clean (101)-oriented anatase-type TiO2 surface, surface Ti atom (bonded to 5 O, and to I of the adsorbate; 0.8 Å below the adsorbate-free surface's top heavy atom; one of 2 alike) beside intact adsorbed SiH2I2, θ = 0.86 nm⁻²; r2SCAN on r2SCAN+rVV10 geometries (remark: at best metastable, as a reacted form is lower); ground-state q_Bader(Ti): 2.25 e; Bader charge of Ti with the core hole (hole charge included): 2.05 e
wurtzite AlN (P63mc), C on N's site next to Ti on Al's site, charge 0, atom: Ti with 1 C at 1.90 Å and 3 N at 1.96 Å, part of the defect; r2SCAN; Ti Bader charge q (ground state): 1.89 e
monoclinic HfO2, defect pair of Sn on the Hf site and Ti on the Hf site (Sn_{Hf}–Ti_{Hf}), charge 0, atom: Ti with 7 O at 1.90 to 2.31 Å, part of the defect; r2SCAN; Ti Bader charge q (ground state): 2.32 e
bare (0001)-oriented titanium surface, surface Ti atom (bonded to H and 9 Ti; level with the adsorbate-free surface's top heavy atom; one of 2 alike) beside the adsorbed product of the step NH3 → NH2* + H* (NH3 dissociates at a bond to H), θ = 0.84 nm⁻²; r2SCAN on r2SCAN+rVV10 geometries (remark: the product may have lower forms); ground-state q_Bader(Ti): -0.02 e; Bader charge of Ti with the core hole (hole charge included): -0.56 e